GGA-PBEsol run on Fe2CoNi intermetallic (P4/mmm, #123) finished: V/N = 11.1 Å^3/atom